Formula; Space group; Case; Theory; Defect formation enthalpy ΔHf [eV]
Cd1 Mg1 O2; #166; V_Cd (q = 0), Cd-rich; DFT (r2SCAN); 4.60
LaRu2Al2B; P4/mmm; neutral Al vacancy, Al-rich; DFT (r2SCAN); 2.96
wurtzite MgTe; #186; V_Mg (q = 0), Mg-rich; r²SCAN+rVV10; 4.49
HfS3; P21/m; neutral S vacancy, site 2e at 0.03 0.25 0.83, S-rich; r²SCAN+rVV10; 0.50